Ge–O bond-breaking reaction in acid hydrolysis of SiGe oxide with H3O⁺(aq), modeled by the Ge(OH)3-OSi(OH)3 cluster, microsolvated by 3 extra waters, 1 mol/L etchant, associative route by ωB97M-V/SMD//B3LYP-D4 (remark: this method missed its lab check; probably too high, as the hydronium must stay beside the bond) → Gibbs free energy barrier at 25 °C (largest rise from the reactants or any preceding minimum) 63.6 kJ mol⁻¹, per-bond log10 TST rate (rate in s⁻¹) for 1 M etchant at T = 25 °C 1.7, dilute-limit log k at 25 °C (k = second-order Eyring rate constant per bond in M⁻¹ s⁻¹) 1.7
C-doped SiGe (F-43m, 8.7×10²⁰ cm⁻³, 3.7% of Ge sites substituted), ordered alloy, periodic dopants in charge state q = 0, undoped lattice parameters from r2SCAN, w/o SOC by TASK on r²SCAN geometries (remark: the same calculation in HSE06 missed its lab check; other states lie between the host-like edges) → calculated doping-induced band gap change between the host-like band edges -0.073 eV
aqueous half-reaction [MoOF4(OH)]²⁻ + H⁺ + e⁻ ⇌ [MoF4(OH)2]²⁻ by ωB97M-V/SMD//B3LYP-D4 with 12 explicit outer waters (remark: the method's mean absolute error on like measurements is 0.19 V) → E° vs SHE -0.18 V
a-InGaZnO (In:Ga:Zn = 5:1:3), O atom (bonded to 3 In and 1 Zn; 2.83 Å from the defect) at an O vacancy holding one H (charge +1; as H on metal; the missing O was bonded to 3 In and 1 Zn; nearest metals In at 2.0 Å, In at 2.2 Å, Zn at 2.2 Å, In at 2.7 Å and In at 3.5 Å) by DFT-r2SCAN (remark: such values missed their lab check; a learned potential made the glass) → C_Q (e²qQ/h) of ¹⁷O -1.71 MHz, η (EFG) 0.26
H2O2 adsorbate on a clean CoSi2(111) substrate ending in a Si/Co/Si trilayer, molecular adsorption, coverage 0.91 nm⁻² by r²SCAN+rVV10 (remark: at best metastable, as a reacted form is lower in r2SCAN+rVV10) → net QTAIM charge of the adsorbate -0.04 e, work function shift upon adsorption -0.22 eV
diamond cubic elemental silicon (Fd-3m, #227), B-Fe pair (B(Si)–Fe(i)), most stable configuration of each charge state by DD-r²SCAN → (+1/0) thermodynamic transition level above the valence band edge 0.01 eV, dε(+1/0)/dP, referenced to the VBM -14 meV/GPa, rate of change with pressure of EC − ET for the (+1/0) level -3 meV/GPa
silicon dioxide (P3121, #152), α-quartz type, under purely uniaxial tensile stress along [10-10] by DFT-r2SCAN → elastic strain energy per atom under a tensile strain of 1% 0.3 meV atom⁻¹, elastic strain energy per atom under a tensile strain of 2.5% 1.8 meV atom⁻¹, elastic strain energy per atom under a tensile strain of 5% 7.2 meV atom⁻¹, elastic strain energy per atom under a tensile strain of 7.5% 16.7 meV atom⁻¹, elastic strain energy per atom under a tensile strain of 8.8% 23.4 meV atom⁻¹, elastic strain energy per atom under a tensile strain of 10% 31.7 meV atom⁻¹
a-InGaZnO4 surface, OH coverage 6.9 nm⁻², reaction O-W(NtBu)2(NMe2)* + H2O → O-W(NtBu)2(OH)* + HNMe2 (co-reactant's ligand exchange; following O-H* + W(NtBu)2(NMe2)2 → O-W(NtBu)2(NMe2)* + HNMe2; the grafted W is bonded to one O and one OH of the surface), surface supercell of 1.16 nm² by transition-state theory on r²SCAN+rVV10 (remark: this method missed its lab check on barriers; a higher saddle may lie on the way; one patch of a glass that a learned potential made) → log rate (base 10, s⁻¹ per free site) with the gas at 1 Torr as the initial state, at 200 °C -0.1, log rate (base 10, s⁻¹ per free site) with the gas at 1 Torr as the initial state, at 300 °C 0.2, log rate (base 10, s⁻¹ per free site) with the gas at 1 Torr as the initial state, at 400 °C 0.4, log10 k (s⁻¹) for barrier crossing from the adsorbed state, 100 °C -1.9, log10 k (s⁻¹) for barrier crossing from the adsorbed state, 200 °C 1.1, log10 k (s⁻¹) for barrier crossing from the adsorbed state, 300 °C 3.0